{"compound": "ordered Hf0.5Zr0.5O2", "space_group": "No. 7", "system": "Ag(Hf), polar orthorhombic phase, Hf and Zr in alternate (001) planes, charge -2, spin 1/2, about C1 symmetry, nucleus: Zr with 7 O at 2.05 to 2.24 Å, 3.44 Å from the atom with the most spin", "method": "HSE06", "Voronoi spin population of the atom [electrons]": -0.002, "s-orbital spin population in the atom's PAW sphere [electrons]": -0.001, "d-projected spin magnetization within the atom's PAW sphere [electrons]": -0.001}
{"compound": "alpha-Al2O3", "system": "Y(Al)-C(O), charge -1, spin 1/2, about C1 symmetry, nucleus: C with 3 Al at 1.89 to 1.96 Å and 1 Y at 2.20 Å, part of the defect and with the most spin", "method": "r2SCAN on HSE06 geometries", "Voronoi spin population of the atom [electrons]": 0.758}
{"compound": "4H-SiC", "space_group": "P63mc", "system": "Al on Si's site next to Sc on Si's site, 4H polytype, charge -1, spin 1/2, on the hexagonal site of Si and the quasi-cubic site of Si, about Cs symmetry, nucleus: Sc with 4 C at 2.09 to 2.17 Å, part of the defect, 2.14 Å from the atom with the most spin", "method": "PBEsol on HSE06 geometries", "Voronoi spin population of the atom [electrons]": 0.097}
{"compound": "wurtzite AlN", "space_group": "No. 186", "system": "Y(Al)-Ga(Al), charge +1, spin 1/2, about C1 symmetry, nucleus: Y with 5 N at 2.14 to 2.85 Å, part of the defect, 2.2 Å from the atom with the most spin", "method": "r2SCAN on HSE06 geometries", "Voronoi spin population of the atom [electrons]": 0.050}
{"compound": "hexagonal La2O3", "space_group": "No. 164", "system": "N(O)-Ge(La), charge +1, spin 1/2, on the O site with 4 La at a mean 2.39 Å, about C1 symmetry, nucleus: La with 6 O at 2.35 to 2.75 Å and 1 N at 2.61 Å, 2.61 Å from the atom with the most spin", "method": "r2SCAN on HSE06 geometries", "remark": "this charge is never the stable one", "Voronoi spin population of the atom [electrons]": 0.002}
{"compound": "diamond-cubic Ge", "space_group": "Fd-3m", "system": "interstitial C, at the measured lattice, charge +1, spin 1/2, about C2v symmetry, nucleus: Ge with 4 Ge at 2.43 to 2.45 Å, 5.54 Å from the atom with the most spin, mean of 4 alike", "method": "HSE06", "Voronoi spin population of the atom [electrons]": 0.011, "s-orbital spin population in the atom's PAW sphere [electrons]": 0.001, "p-orbital spin population in the atom's PAW sphere [electrons]": 0.005}
{"compound": "low quartz (SiO2)", "system": "Zr(Si)-S(O), charge +1, spin 1/2, about C1 symmetry, nucleus: Si with 3 O at 1.60 Å and 1 S at 2.13 Å, 2.13 Å from the atom with the most spin", "method": "DD-PBE0 on HSE06 geometries", "Voronoi spin population of the atom [electrons]": 0.009}
{"compound": "zinc-blende InP", "space_group": "F-43m", "system": "Ga on P's site, charge +3, spin 1/2, about Cs symmetry, nucleus: Ga with 1 P at 2.67 Å and 3 In at 2.78 to 3.02 Å, part of the defect and with the most spin", "method": "r2SCAN on HSE06 geometries", "remark": "this charge is never the stable one", "Voronoi spin population of the atom [electrons]": 0.266}
{"compound": "diamond cubic Si", "space_group": "Fd-3m", "system": "Al on Si's site next to Se on Si's site, charge 0, spin 1/2, about C3v symmetry, nucleus: Si with 3 Si at 2.34 Å and 1 Se at 2.50 Å, with the most spin, mean of 3 alike", "method": "HSE06", "remark": "probably depends on the cell's size", "Voronoi spin population of the atom [electrons]": 0.120, "s-orbital spin population in the atom's PAW sphere [electrons]": 0.004, "p-orbital spin population in the atom's PAW sphere [electrons]": 0.040, "d-projected spin magnetization within the atom's PAW sphere [electrons]": 0.001}
{"compound": "monoclinic HfO2", "space_group": "No. 14", "system": "Nb(Hf)-In(Hf), charge +1, spin 1/2, about C1 symmetry, nucleus: Nb with 7 O at 1.88 to 2.26 Å, part of the defect, 3.75 Å from the atom with the most spin", "method": "r2SCAN on HSE06 geometries", "Voronoi spin population of the atom [electrons]": -0.002}
{"compound": "m-ZrO2", "system": "Ir(Zr), charge +1, spin 1, about C1 symmetry, nucleus: Zr with 7 O at 2.02 to 2.37 Å, 3.43 Å from the atom with the most spin", "method": "r2SCAN on HSE06 geometries", "remark": "the ground state is unsure", "Voronoi spin population of the atom [electrons]": 0.004}
{"compound": "zinc-blende GaP", "space_group": "No. 216", "system": "V(Ga)-Si(Ga), charge 0, spin 1, about Cs symmetry, nucleus: Ga with 4 P at 2.35 to 2.38 Å, 2.35 Å from the atom with the most spin, mean of 2 alike", "method": "DD-PBE0 on HSE06 geometries", "Voronoi spin population of the atom [electrons]": 0.012}
{"compound": "cubic Y2O3", "system": "N(O)-N(O), charge -1, spin 1/2, about C2 symmetry, nucleus: Y with 1 N at 2.29 Å and 5 O at 2.29 to 2.34 Å, 2.29 Å from the atom with the most spin, mean of 2 alike", "method": "PBEsol on HSE06 geometries", "remark": "this charge is never the stable one", "Voronoi spin population of the atom [electrons]": 0.001}
{"compound": "rutile (TiO2)", "system": "F(O)-F(O), charge +1, spin 1/2, about C1 symmetry, nucleus: Ti with 6 O at 2.01 to 2.04 Å, with the most spin", "method": "r2SCAN on HSE06 geometries", "remark": "this charge is never the stable one", "Voronoi spin population of the atom [electrons]": 0.483}
{"compound": "zinc-blende Si0.5Ge0.5", "system": "Zn(i), an ordered alloy, charge +1, spin 1/2, about Td symmetry, nucleus: Si with 4 Ge at 2.40 Å, 9.91 Å from the atom with the most spin, mean of 12 alike", "method": "DD-PBE0 on HSE06 geometries", "Voronoi spin population of the atom [electrons]": 0.006}
{"compound": "ZB GaAs", "system": "Te(As)-Ga(As), charge 0, spin 1/2, about Cs symmetry, nucleus: Ga with 4 Ga at 2.38 to 2.56 Å, part of the defect and with the most spin", "method": "DD-PBE0 on HSE06 geometries", "Voronoi spin population of the atom [electrons]": 0.220}